Relaxed structures from a DFT study of an adlayer of RhCp on Rh(100)

They can include metastable forms and reference structures, such as a clean host or a free molecule. Learned potentials proposed many of the starting structures, and made any amorphous part.

A slab (C35H35Rh132), relaxed in rev-vdW-DF2 with the first 75 atoms held:
202
Lattice="13.4753 0 0 0 13.4753 0 0 0 27.5" pbc="T T F"
Rh 0 0 6
Rh 2.695 0 6
Rh 5.39 0 6
Rh 8.085 0 6
Rh 10.78 0 6
Rh 0 2.695 6
Rh 2.695 2.695 6
Rh 5.39 2.695 6
Rh 8.085 2.695 6
Rh 10.78 2.695 6
Rh 0 5.39 6
Rh 2.695 5.39 6
Rh 5.39 5.39 6
Rh 8.085 5.39 6
Rh 10.78 5.39 6
Rh 0 8.085 6
Rh 2.695 8.085 6
Rh 5.39 8.085 6
Rh 8.085 8.085 6
Rh 10.78 8.085 6
Rh 0 10.78 6
Rh 2.695 10.78 6
Rh 5.39 10.78 6
Rh 8.085 10.78 6
Rh 10.78 10.78 6
Rh 1.348 1.348 7.906
Rh 4.043 1.348 7.906
Rh 6.738 1.348 7.906
Rh 9.433 1.348 7.906
Rh 12.128 1.348 7.906
Rh 1.348 4.043 7.906
Rh 4.043 4.043 7.906
Rh 6.738 4.043 7.906
Rh 9.433 4.043 7.906
Rh 12.128 4.043 7.906
Rh 1.348 6.738 7.906
Rh 4.043 6.738 7.906
Rh 6.738 6.738 7.906
Rh 9.433 6.738 7.906
Rh 12.128 6.738 7.906
Rh 1.348 9.433 7.906
Rh 4.043 9.433 7.906
Rh 6.738 9.433 7.906
Rh 9.433 9.433 7.906
Rh 12.128 9.433 7.906
Rh 1.348 12.128 7.906
Rh 4.043 12.128 7.906
Rh 6.738 12.128 7.906
Rh 9.433 12.128 7.906
Rh 12.128 12.128 7.906
Rh 0 0 9.811
Rh 2.695 0 9.811
Rh 5.39 0 9.811
Rh 8.085 0 9.811
Rh 10.78 0 9.811
Rh 0 2.695 9.811
Rh 2.695 2.695 9.811
Rh 5.39 2.695 9.811
Rh 8.085 2.695 9.811
Rh 10.78 2.695 9.811
Rh 0 5.39 9.811
Rh 2.695 5.39 9.811
Rh 5.39 5.39 9.811
Rh 8.085 5.39 9.811
Rh 10.78 5.39 9.811
Rh 0 8.085 9.811
Rh 2.695 8.085 9.811
Rh 5.39 8.085 9.811
Rh 8.085 8.085 9.811
Rh 10.78 8.085 9.811
Rh 0 10.78 9.811
Rh 2.695 10.78 9.811
Rh 5.39 10.78 9.811
Rh 8.085 10.78 9.811
Rh 10.78 10.78 9.811
Rh 4.038 1.347 11.741
Rh 6.738 1.345 11.71
Rh 9.428 1.345 11.722
Rh 12.129 1.336 11.736
Rh 1.347 1.354 11.728
Rh 6.727 4.04 11.743
Rh 9.438 4.045 11.729
Rh 4.043 4.056 11.718
Rh 12.126 4.057 11.732
Rh 6.712 6.732 11.708
Rh 9.439 6.72 11.695
Rh 12.128 6.732 11.737
Rh 4.021 6.756 11.734
Rh 4.034 9.418 11.74
Rh 6.739 9.436 11.715
Rh 12.146 9.43 11.722
Rh 9.428 9.455 11.706
Rh 1.365 12.13 11.749
Rh 4.052 12.114 11.71
Rh 9.429 12.125 11.724
Rh 12.145 12.112 11.713
Rh 1.347 4.056 11.765
Rh 1.336 6.746 11.769
Rh 1.36 9.435 11.755
Rh 6.75 12.117 11.751
Rh 10.789 2.673 13.527
Rh 5.391 5.387 13.547
Rh 8.022 8.062 13.495
Rh 10.8 8.09 13.478
Rh 5.416 10.797 13.532
Rh 2.714 0.001 13.603
Rh 5.39 0.004 13.596
Rh 8.051 0.026 13.558
Rh 10.81 0.031 13.592
Rh 0.001 2.703 13.597
Rh 2.704 2.694 13.601
Rh 5.388 2.682 13.591
Rh 8.07 2.685 13.569
Rh 2.7 5.371 13.577
Rh 8.103 5.427 13.558
Rh 13.45 5.377 13.602
Rh 5.427 8.09 13.631
Rh 0.008 10.807 13.575
Rh 2.722 10.81 13.579
Rh 10.797 10.802 13.618
Rh 0.018 13.473 13.579
Rh 10.745 5.318 13.708
Rh 2.719 8.097 13.723
Rh 13.439 8.098 13.732
Rh 8.149 10.772 13.702
Rh 1.314 1.339 15.368
Rh 6.792 1.358 15.424
C 10.432 12.051 15.351
H 10.448 13.208 15.41
Rh 4.224 6.783 15.535
H 2.154 7.982 15.547
Rh 9.359 8.671 15.468
Rh 4.24 9.474 15.497
C 9.07 11.469 15.547
H 9.835 3.624 15.621
C 8.707 5.544 15.581
Rh 11.851 6.885 15.556
C 1.007 8.048 15.555
Rh 12 9.519 15.553
H 8.248 12.204 15.635
C 9.938 4.72 15.651
H 5.057 3.946 15.779
H 7.751 5.035 15.799
H 4.22 12.443 15.899
H 2.464 4.503 16.189
H 0.83 5.893 16.212
H 1.078 10.19 16.203
H 6.557 11.13 16.175
C 0.396 6.89 16.262
C 0.53 9.255 16.272
C 11.339 11.428 16.345
C 4.681 4.781 16.373
C 8.97 6.787 16.381
C 4.366 11.52 16.461
C 3.292 5.07 16.612
C 10.838 5.326 16.634
C 9.209 10.423 16.587
C 5.61 10.823 16.608
H 12.203 11.964 16.733
H 12.295 1.081 16.858
C 13.363 1.183 17.04
H 9.259 1.721 17.004
H 8.122 7.183 16.968
C 8.187 1.595 17.142
H 0.166 3.414 17.15
H 7.422 3.702 17.108
C 5.46 5.725 17.114
C 10.246 6.559 17.069
C 10.582 10.457 17.082
H 0.62 12.528 17.075
C 0.838 0.113 17.155
C 0.601 2.418 17.196
C 7.21 2.642 17.184
H 11.565 4.742 17.204
H 6.541 5.779 17.165
C 3.375 10.815 17.204
C 13.067 7.387 17.334
C 13.149 8.848 17.34
H 8.379 10.204 17.272
H 2.342 11.117 17.33
C 7.504 0.357 17.357
C 2.127 0.689 17.381
C 5.93 2.041 17.409
C 1.979 2.105 17.411
C 5.37 9.662 17.399
H 7.969 12.856 17.445
H 3.057 0.145 17.516
C 6.117 0.635 17.514
H 4.985 2.564 17.509
C 3.222 6.184 17.501
H 2.776 2.823 17.577
H 6.123 8.932 17.685
H 5.344 13.374 17.706
C 4.56 6.582 17.8
C 3.976 9.665 17.77
H 2.317 6.645 17.888
H 10.498 7.082 17.993
H 10.845 10.079 18.069
H 12.743 6.801 18.197
H 12.9 9.456 18.211
H 3.461 8.944 18.398
H 4.853 7.366 18.489

A slab (C40H40Rh133), relaxed in rev-vdW-DF2 with the first 75 atoms held:
213
Lattice="13.4753 0 0 0 13.4753 0 0 0 27.5" pbc="T T F"
Rh 0 0 6
Rh 2.695 0 6
Rh 5.39 0 6
Rh 8.085 0 6
Rh 10.78 0 6
Rh 0 2.695 6
Rh 2.695 2.695 6
Rh 5.39 2.695 6
Rh 8.085 2.695 6
Rh 10.78 2.695 6
Rh 0 5.39 6
Rh 2.695 5.39 6
Rh 5.39 5.39 6
Rh 8.085 5.39 6
Rh 10.78 5.39 6
Rh 0 8.085 6
Rh 2.695 8.085 6
Rh 5.39 8.085 6
Rh 8.085 8.085 6
Rh 10.78 8.085 6
Rh 0 10.78 6
Rh 2.695 10.78 6
Rh 5.39 10.78 6
Rh 8.085 10.78 6
Rh 10.78 10.78 6
Rh 1.348 1.348 7.906
Rh 4.043 1.348 7.906
Rh 6.738 1.348 7.906
Rh 9.433 1.348 7.906
Rh 12.128 1.348 7.906
Rh 1.348 4.043 7.906
Rh 4.043 4.043 7.906
Rh 6.738 4.043 7.906
Rh 9.433 4.043 7.906
Rh 12.128 4.043 7.906
Rh 1.348 6.738 7.906
Rh 4.043 6.738 7.906
Rh 6.738 6.738 7.906
Rh 9.433 6.738 7.906
Rh 12.128 6.738 7.906
Rh 1.348 9.433 7.906
Rh 4.043 9.433 7.906
Rh 6.738 9.433 7.906
Rh 9.433 9.433 7.906
Rh 12.128 9.433 7.906
Rh 1.348 12.128 7.906
Rh 4.043 12.128 7.906
Rh 6.738 12.128 7.906
Rh 9.433 12.128 7.906
Rh 12.128 12.128 7.906
Rh 0 0 9.811
Rh 2.695 0 9.811
Rh 5.39 0 9.811
Rh 8.085 0 9.811
Rh 10.78 0 9.811
Rh 0 2.695 9.811
Rh 2.695 2.695 9.811
Rh 5.39 2.695 9.811
Rh 8.085 2.695 9.811
Rh 10.78 2.695 9.811
Rh 0 5.39 9.811
Rh 2.695 5.39 9.811
Rh 5.39 5.39 9.811
Rh 8.085 5.39 9.811
Rh 10.78 5.39 9.811
Rh 0 8.085 9.811
Rh 2.695 8.085 9.811
Rh 5.39 8.085 9.811
Rh 8.085 8.085 9.811
Rh 10.78 8.085 9.811
Rh 0 10.78 9.811
Rh 2.695 10.78 9.811
Rh 5.39 10.78 9.811
Rh 8.085 10.78 9.811
Rh 10.78 10.78 9.811
Rh 1.347 1.341 11.709
Rh 4.036 1.341 11.728
Rh 6.742 1.348 11.719
Rh 9.424 1.348 11.734
Rh 12.123 1.346 11.731
Rh 1.369 4.02 11.73
Rh 4.053 4.044 11.713
Rh 6.744 4.048 11.747
Rh 12.117 4.032 11.717
Rh 9.45 4.068 11.718
Rh 1.37 6.749 11.719
Rh 9.445 6.742 11.723
Rh 4.061 6.757 11.727
Rh 12.122 6.754 11.702
Rh 1.35 9.414 11.749
Rh 4.055 9.41 11.742
Rh 12.129 9.44 11.733
Rh 9.453 9.45 11.716
Rh 1.346 12.118 11.736
Rh 4.044 12.111 11.723
Rh 6.72 12.12 11.741
Rh 9.424 12.127 11.716
Rh 12.12 12.127 11.736
Rh 6.735 6.746 11.756
Rh 6.723 9.435 11.751
Rh 0.004 5.383 13.47
Rh 2.705 5.379 13.534
Rh 2.687 10.789 13.549
Rh 2.686 -0.001 13.59
Rh 10.779 0.046 13.612
Rh 0 2.673 13.58
Rh 2.69 2.67 13.587
Rh 5.372 2.695 13.562
Rh 10.792 2.724 13.569
Rh 8.048 2.76 13.628
Rh 5.383 5.368 13.56
Rh 8.127 5.357 13.555
Rh 2.702 8.059 13.616
Rh 8.118 8.138 13.601
Rh 10.783 8.112 13.561
Rh 0.017 10.768 13.558
Rh 5.347 10.789 13.597
Rh 8.067 10.828 13.558
Rh 0.025 13.467 13.565
Rh 5.367 13.458 13.555
Rh 8.061 13.471 13.636
Rh 10.876 5.376 13.715
Rh 0.026 8.005 13.703
Rh 10.737 10.853 13.698
Rh 5.454 8.082 13.881
Rh 9.417 1.505 15.343
C 6.958 8.038 15.272
Rh 1.296 1.321 15.425
Rh 6.766 1.325 15.434
Rh 9.516 6.779 15.41
Rh 12.105 9.39 15.409
C 13.204 5.699 15.472
C 10.843 11.991 15.502
H 10.844 13.147 15.492
Rh 3.907 6.644 15.624
H 4.903 8.178 15.577
Rh 3.648 9.408 15.635
Rh 9.392 9.487 15.602
H 2.785 3.949 15.751
H 0.461 4.946 15.81
C 11.78 5.44 15.783
H 7.036 5.837 15.799
C 13.472 7.125 15.774
H 13.039 11.921 15.887
H 5.466 4.197 16.024
C 7.473 6.824 15.966
H 1.017 7.419 16.032
H 11.489 4.437 16.098
C 12.088 11.422 16.071
H 2.785 12.19 16.055
H 4.476 13.146 16.076
C 7.317 9.17 16.164
H 6.758 10.106 16.154
H 0.951 10.229 16.312
H 11.151 2.605 16.441
C 3.294 4.7 16.36
C 9.737 11.47 16.352
C 4.723 4.813 16.529
H 8.807 12.028 16.451
C 5.218 0.282 16.576
H 4.222 2.276 16.565
H 9.14 4.385 16.645
C 11.279 6.579 16.572
C 12.339 7.631 16.57
C 2.942 11.259 16.598
H 12.247 0.744 16.71
C 5.089 1.686 16.836
C 1.944 10.24 16.762
C 13.259 1.015 16.985
H 6.898 12.326 17.003
C 10.265 2.475 17.084
H 13.198 3.264 17.067
C 8.2 7.219 17.142
C 6.495 13.333 17.065
C 0.292 2.343 17.157
C 2.673 5.645 17.243
C 11.759 10.595 17.196
C 0.849 0.101 17.257
C 8.086 8.664 17.257
C 4.109 10.855 17.328
H 0.778 12.496 17.283
C 9.411 3.623 17.378
H 1.606 5.783 17.389
C 10.313 10.624 17.351
H 5.031 11.41 17.436
C 6.282 2.129 17.478
C 1.667 2.236 17.522
C 4.965 5.816 17.513
H 10.813 6.357 17.542
H 12.559 8.085 17.546
C 2.013 0.857 17.574
C 7.158 1 17.611
C 2.505 9.204 17.558
H 2.328 3.061 17.763
H 6.51 3.135 17.814
H 2.979 0.452 17.858
H 5.935 6.151 17.866
C 3.709 6.321 17.945
H 1.981 8.306 17.868
C 3.85 9.585 17.897
H 8.476 6.569 17.975
H 12.438 10.309 18.001
H 8.14 1.014 18.079
H 8.254 9.19 18.195
C 10.383 1.736 18.334
H 9.834 10.344 18.286
H 10.987 0.845 18.495
H 4.562 9.01 18.483
C 9.023 3.551 18.699
H 3.568 7.074 18.713
H 8.362 4.245 19.22
C 9.633 2.387 19.294
H 9.517 2.076 20.332

A slab (C40H40Rh133), relaxed in rev-vdW-DF2 with the first 75 atoms held:
213
Lattice="13.4753 0 0 0 13.4753 0 0 0 27.5" pbc="T T F"
Rh 0 0 6
Rh 2.695 0 6
Rh 5.39 0 6
Rh 8.085 0 6
Rh 10.78 0 6
Rh 0 2.695 6
Rh 2.695 2.695 6
Rh 5.39 2.695 6
Rh 8.085 2.695 6
Rh 10.78 2.695 6
Rh 0 5.39 6
Rh 2.695 5.39 6
Rh 5.39 5.39 6
Rh 8.085 5.39 6
Rh 10.78 5.39 6
Rh 0 8.085 6
Rh 2.695 8.085 6
Rh 5.39 8.085 6
Rh 8.085 8.085 6
Rh 10.78 8.085 6
Rh 0 10.78 6
Rh 2.695 10.78 6
Rh 5.39 10.78 6
Rh 8.085 10.78 6
Rh 10.78 10.78 6
Rh 1.348 1.348 7.906
Rh 4.043 1.348 7.906
Rh 6.738 1.348 7.906
Rh 9.433 1.348 7.906
Rh 12.128 1.348 7.906
Rh 1.348 4.043 7.906
Rh 4.043 4.043 7.906
Rh 6.738 4.043 7.906
Rh 9.433 4.043 7.906
Rh 12.128 4.043 7.906
Rh 1.348 6.738 7.906
Rh 4.043 6.738 7.906
Rh 6.738 6.738 7.906
Rh 9.433 6.738 7.906
Rh 12.128 6.738 7.906
Rh 1.348 9.433 7.906
Rh 4.043 9.433 7.906
Rh 6.738 9.433 7.906
Rh 9.433 9.433 7.906
Rh 12.128 9.433 7.906
Rh 1.348 12.128 7.906
Rh 4.043 12.128 7.906
Rh 6.738 12.128 7.906
Rh 9.433 12.128 7.906
Rh 12.128 12.128 7.906
Rh 0 0 9.811
Rh 2.695 0 9.811
Rh 5.39 0 9.811
Rh 8.085 0 9.811
Rh 10.78 0 9.811
Rh 0 2.695 9.811
Rh 2.695 2.695 9.811
Rh 5.39 2.695 9.811
Rh 8.085 2.695 9.811
Rh 10.78 2.695 9.811
Rh 0 5.39 9.811
Rh 2.695 5.39 9.811
Rh 5.39 5.39 9.811
Rh 8.085 5.39 9.811
Rh 10.78 5.39 9.811
Rh 0 8.085 9.811
Rh 2.695 8.085 9.811
Rh 5.39 8.085 9.811
Rh 8.085 8.085 9.811
Rh 10.78 8.085 9.811
Rh 0 10.78 9.811
Rh 2.695 10.78 9.811
Rh 5.39 10.78 9.811
Rh 8.085 10.78 9.811
Rh 10.78 10.78 9.811
Rh 1.349 1.34 11.707
Rh 4.04 1.341 11.729
Rh 6.745 1.348 11.72
Rh 9.426 1.346 11.736
Rh 12.125 1.346 11.729
Rh 1.369 4.016 11.726
Rh 4.055 4.044 11.709
Rh 6.748 4.05 11.746
Rh 12.115 4.031 11.714
Rh 9.45 4.073 11.722
Rh 1.361 6.743 11.703
Rh 4.062 6.754 11.725
Rh 9.434 6.751 11.74
Rh 12.116 6.755 11.702
Rh 1.342 9.417 11.736
Rh 4.058 9.411 11.745
Rh 9.435 9.438 11.735
Rh 12.123 9.442 11.73
Rh 1.348 12.12 11.731
Rh 4.047 12.112 11.72
Rh 6.726 12.123 11.742
Rh 9.422 12.123 11.72
Rh 12.12 12.129 11.733
Rh 6.743 6.748 11.755
Rh 6.731 9.436 11.757
Rh 0.007 5.382 13.462
Rh 2.699 5.373 13.525
Rh 2.681 10.794 13.54
Rh 10.78 0.043 13.615
Rh 0.002 2.673 13.579
Rh 2.694 2.672 13.584
Rh 5.375 2.696 13.561
Rh 10.795 2.723 13.568
Rh 8.052 2.763 13.628
Rh 5.388 5.365 13.557
Rh 8.123 5.369 13.569
Rh 2.666 8.05 13.603
Rh 10.779 8.123 13.561
Rh 0.023 10.769 13.553
Rh 5.354 10.792 13.598
Rh 8.063 10.822 13.574
Rh 0.03 13.469 13.561
Rh 2.692 13.473 13.588
Rh 5.372 13.459 13.561
Rh 8.063 13.473 13.64
Rh 10.886 5.37 13.714
Rh 0.029 8.002 13.693
Rh 8.072 8.138 13.685
Rh 10.743 10.845 13.692
Rh 5.351 8.089 13.774
Rh 9.427 1.507 15.345
Rh 1.311 1.321 15.417
Rh 6.773 1.343 15.434
Rh 9.57 6.78 15.413
Rh 12.132 9.39 15.404
C 13.246 5.694 15.466
H 5.776 7.955 15.541
C 6.962 8.021 15.464
Rh 3.693 9.375 15.541
C 10.883 12.004 15.476
H 10.898 13.164 15.476
Rh 3.895 6.681 15.552
Rh 9.431 9.495 15.616
H 2.87 3.947 15.749
H 0.505 4.941 15.8
C 11.825 5.435 15.783
C 0.039 7.121 15.76
H 7.115 5.811 15.901
H 13.082 11.922 15.857
H 5.54 4.272 15.998
H 1.06 7.417 16.012
C 12.127 11.429 16.045
H 2.904 12.186 16.034
H 11.533 4.433 16.098
C 7.568 6.792 16.057
H 4.502 13.188 16.158
C 3.362 4.716 16.349
C 7.427 9.143 16.321
H 1.048 10.261 16.339
C 9.778 11.498 16.335
H 11.192 2.571 16.422
H 6.858 10.071 16.384
H 8.848 12.058 16.425
C 4.785 4.881 16.495
C 5.251 0.331 16.635
H 4.26 2.33 16.596
C 11.331 6.575 16.574
C 12.387 7.631 16.561
C 3.065 11.25 16.565
H 12.282 0.7 16.722
H 9.212 4.378 16.656
C 2.058 10.248 16.748
C 5.129 1.741 16.863
C 13.292 0.987 16.988
C 10.318 2.456 17.084
H 13.194 3.235 17.075
H 6.944 12.386 17.063
C 6.537 13.392 17.108
C 0.9 0.09 17.246
C 0.303 2.323 17.158
C 2.721 5.654 17.221
C 8.356 7.162 17.2
C 11.797 10.62 17.183
C 4.254 10.806 17.228
C 8.26 8.603 17.349
C 10.353 10.669 17.346
H 5.19 11.343 17.298
H 0.85 12.484 17.267
C 9.483 3.615 17.387
H 1.651 5.76 17.376
C 1.683 2.24 17.508
C 6.337 2.197 17.467
C 5.005 5.901 17.471
H 10.88 6.352 17.549
H 12.614 8.087 17.536
C 2.632 9.187 17.501
C 2.053 0.867 17.556
C 7.213 1.07 17.611
H 2.331 3.078 17.743
H 3.026 0.477 17.834
H 6.573 3.21 17.774
H 5.966 6.259 17.827
H 2.09 8.305 17.823
C 3.998 9.532 17.795
C 3.741 6.366 17.909
H 8.667 6.495 18.006
H 12.478 10.338 17.989
H 8.2 1.087 18.065
C 10.444 1.718 18.333
H 8.49 9.101 18.288
H 9.877 10.419 18.291
H 4.718 8.946 18.36
H 11.035 0.817 18.488
C 9.113 3.55 18.715
H 3.584 7.109 18.683
H 8.466 4.252 19.243
C 9.717 2.38 19.302
H 9.61 2.072 20.342

A slab (C40H40Rh133), relaxed in rev-vdW-DF2 with the first 75 atoms held:
213
Lattice="13.4753 0 0 0 13.4753 0 0 0 27.5" pbc="T T F"
Rh 0 0 6
Rh 2.695 0 6
Rh 5.39 0 6
Rh 8.085 0 6
Rh 10.78 0 6
Rh 0 2.695 6
Rh 2.695 2.695 6
Rh 5.39 2.695 6
Rh 8.085 2.695 6
Rh 10.78 2.695 6
Rh 0 5.39 6
Rh 2.695 5.39 6
Rh 5.39 5.39 6
Rh 8.085 5.39 6
Rh 10.78 5.39 6
Rh 0 8.085 6
Rh 2.695 8.085 6
Rh 5.39 8.085 6
Rh 8.085 8.085 6
Rh 10.78 8.085 6
Rh 0 10.78 6
Rh 2.695 10.78 6
Rh 5.39 10.78 6
Rh 8.085 10.78 6
Rh 10.78 10.78 6
Rh 1.348 1.348 7.906
Rh 4.043 1.348 7.906
Rh 6.738 1.348 7.906
Rh 9.433 1.348 7.906
Rh 12.128 1.348 7.906
Rh 1.348 4.043 7.906
Rh 4.043 4.043 7.906
Rh 6.738 4.043 7.906
Rh 9.433 4.043 7.906
Rh 12.128 4.043 7.906
Rh 1.348 6.738 7.906
Rh 4.043 6.738 7.906
Rh 6.738 6.738 7.906
Rh 9.433 6.738 7.906
Rh 12.128 6.738 7.906
Rh 1.348 9.433 7.906
Rh 4.043 9.433 7.906
Rh 6.738 9.433 7.906
Rh 9.433 9.433 7.906
Rh 12.128 9.433 7.906
Rh 1.348 12.128 7.906
Rh 4.043 12.128 7.906
Rh 6.738 12.128 7.906
Rh 9.433 12.128 7.906
Rh 12.128 12.128 7.906
Rh 0 0 9.811
Rh 2.695 0 9.811
Rh 5.39 0 9.811
Rh 8.085 0 9.811
Rh 10.78 0 9.811
Rh 0 2.695 9.811
Rh 2.695 2.695 9.811
Rh 5.39 2.695 9.811
Rh 8.085 2.695 9.811
Rh 10.78 2.695 9.811
Rh 0 5.39 9.811
Rh 2.695 5.39 9.811
Rh 5.39 5.39 9.811
Rh 8.085 5.39 9.811
Rh 10.78 5.39 9.811
Rh 0 8.085 9.811
Rh 2.695 8.085 9.811
Rh 5.39 8.085 9.811
Rh 8.085 8.085 9.811
Rh 10.78 8.085 9.811
Rh 0 10.78 9.811
Rh 2.695 10.78 9.811
Rh 5.39 10.78 9.811
Rh 8.085 10.78 9.811
Rh 10.78 10.78 9.811
Rh 1.342 1.349 11.704
Rh 4.057 1.343 11.728
Rh 6.746 1.348 11.714
Rh 12.123 1.34 11.72
Rh 4.045 4.034 11.717
Rh 6.734 4.031 11.741
Rh 9.43 4.049 11.729
Rh 1.354 4.053 11.728
Rh 12.136 4.067 11.716
Rh 1.35 6.744 11.734
Rh 4.036 6.746 11.73
Rh 6.736 6.728 11.726
Rh 9.42 6.752 11.71
Rh 12.114 6.76 11.723
Rh 4.032 9.408 11.743
Rh 6.727 9.417 11.726
Rh 12.134 9.437 11.728
Rh 9.451 9.451 11.732
Rh 1.352 12.119 11.744
Rh 4.039 12.107 11.731
Rh 6.737 12.119 11.737
Rh 9.434 12.148 11.737
Rh 12.126 12.119 11.734
Rh 9.433 1.352 11.752
Rh 1.356 9.422 11.757
Rh 10.77 2.736 13.527
Rh 2.712 5.354 13.533
Rh 8.046 10.785 13.547
Rh 2.725 13.449 13.537
Rh 0.008 0.019 13.575
Rh 8.061 0.007 13.58
Rh 0.025 2.724 13.574
Rh 2.692 2.682 13.555
Rh 5.395 2.674 13.607
Rh 8.062 2.693 13.616
Rh 5.403 5.371 13.558
Rh 8.074 5.367 13.562
Rh 10.743 5.428 13.559
Rh 13.445 5.361 13.577
Rh 5.425 8.034 13.628
Rh 8.066 8.106 13.597
Rh 10.774 8.066 13.624
Rh 0.027 10.803 13.564
Rh 2.718 10.759 13.594
Rh 5.391 10.778 13.565
Rh 5.412 13.468 13.577
Rh 10.818 0.097 13.671
Rh 2.733 8.067 13.739
Rh 13.414 8.119 13.66
Rh 10.811 10.839 13.671
Rh 1.27 1.249 15.424
H 0.666 5.751 15.361
Rh 9.332 6.754 15.429
C 1.05 7.968 15.432
Rh 9.414 9.49 15.407
C 10.765 12.073 15.41
Rh 6.729 1.278 15.463
C 0.188 6.773 15.455
H 2.184 7.796 15.534
Rh 4.307 9.296 15.55
H 10.803 13.254 15.47
Rh 12.203 1.913 15.593
Rh 4.048 6.526 15.562
Rh 12.102 9.497 15.567
H 3.804 13.181 15.62
H 11.406 4.622 15.669
H 4.844 3.75 15.9
H 2.18 4.2 15.86
H 8.589 12.026 15.909
C 9.542 11.524 16.054
H 5.173 12.01 16.139
C 2.984 0.129 16.202
H 9.521 2.796 16.16
H 6.641 7.003 16.193
C 11.902 11.532 16.208
H 1.442 11.977 16.227
H 12.853 12.059 16.224
C 11.517 3.773 16.348
C 2.908 4.795 16.416
C 0.519 8.904 16.444
H 6.936 10.027 16.406
C 4.321 4.526 16.462
H 7.782 4.597 16.487
C 12.697 6.981 16.499
C 10.494 2.81 16.641
C 1.768 12.948 16.592
H 3.782 2.157 16.707
C 7.595 6.817 16.681
C 4.97 11.079 16.655
C 2.997 1.423 16.825
C 8.207 5.53 16.848
H 11.932 6.269 16.788
C 5.928 10.028 16.824
H 9.13 0.58 16.86
H 1.123 9.713 16.853
C 8.107 0.824 17.114
C 12.665 3.447 17.136
H 7.127 12.282 17.093
H 0.127 3.996 17.153
C 12.954 8.201 17.157
C 9.917 10.711 17.172
C 7.042 13.356 17.196
C 2.64 5.855 17.339
C 8.456 7.798 17.28
C 3.76 10.685 17.31
C 11.378 10.721 17.262
C 7.566 2.113 17.423
C 4.901 5.401 17.427
H 2.864 11.277 17.418
C 1.064 0.343 17.471
C 5.853 0.586 17.528
H 8.12 3.034 17.541
C 9.441 5.723 17.55
H 1.669 6.297 17.547
H 8.186 8.824 17.503
C 5.286 8.973 17.538
C 1.832 1.551 17.622
H 4.883 0.138 17.707
C 10.991 1.945 17.672
C 6.175 1.962 17.661
H 5.939 5.411 17.739
C 9.603 7.108 17.789
H 5.756 8.05 17.849
C 3.942 9.387 17.832
H 0.12 0.098 17.945
H 5.493 2.759 17.944
H 10.131 4.946 17.86
C 12.308 2.34 17.973
C 3.866 6.215 17.956
H 9.28 10.483 18.03
H 12.54 8.476 18.126
H 10.467 1.132 18.162
H 1.587 2.412 18.237
H 11.914 10.483 18.182
H 10.441 7.575 18.299
H 3.187 8.826 18.373
H 12.93 1.896 18.742
H 3.988 6.954 18.74
